Simulation summary

r2SCAN with HSE06 band edges predicts that the point defect C_O in rutile GeO₂ (best-case growth conditions for incorporation, μ_C = 0 eV and μ_O = -2.73 eV with the elemental standard states as zero) (remark: not checked against measurements) has a defect formation energy at the valence band maximum (q = +3) of 0.60 eV, a defect formation energy at the valence band maximum (q = +2) of 1.77 eV and a defect formation energy at the valence band maximum (q = +1) of 4.07 eV.
r2SCAN molecular dynamics gives a primary Hf recoil in HfO₂ (m-phase baddeleyite, axes a < b < c, monoclinic angle 99°, bound to 7 O, 192-atom cell, 0 K, struck atom sent about 3° off [001], 31° away from pointing at a bonded neighbour, with an impact parameter of 1.1 Å relative to the O atom 1.8 Å in front) (remark: this method missed its lab check in oxides) a threshold displacement energy for any permanent damage of 37.4 eV and an Ed (Frenkel defect, not necessarily of the primary knock-on atom) of 37.4 eV.